DFT results

SnZn2O3 (space group Cm); RPBE (remark: doubtful); harmonic mean of the directional hole effective masses: 3.441 m0